Calculated properties

With r2SCAN+rVV10, we obtain for Ba2ZnP2 (space group No. 72) a per-axis rms displacement of Ba atoms from equilibrium at 0 K of 0.041 angstrom, a per-axis rms displacement of Zn atoms from equilibrium at 0 K of 0.047 angstrom and a per-axis rms displacement of P atoms from equilibrium at 0 K of 0.055 angstrom.
With r2SCAN+U, we obtain for calcium manganese pyrophosphate (space group No. 2) a per-axis rms displacement of Ca atoms from equilibrium at 0 K of 0.052 angstrom, a per-axis rms displacement of Mn atoms from equilibrium at 0 K of 0.045 angstrom, a per-axis rms displacement of P atoms from equilibrium at 0 K of 0.041 angstrom and a per-axis rms displacement of O atoms from equilibrium at 0 K of 0.059 angstrom.
With r2SCAN, we obtain for RbDyO2 (space group No. 166) a per-axis rms displacement of Rb atoms from equilibrium at 0 K of 0.047 angstrom, a per-axis rms displacement of Dy atoms from equilibrium at 0 K of 0.030 angstrom and a per-axis rms displacement of O atoms from equilibrium at 0 K of 0.057 angstrom.
Calculations on auricupride (Cu3Au) with r2SCAN yield a per-axis rms displacement of Cu atoms from equilibrium at 0 K of 0.044 angstrom and a per-axis rms displacement of Au atoms from equilibrium at 0 K of 0.031 angstrom.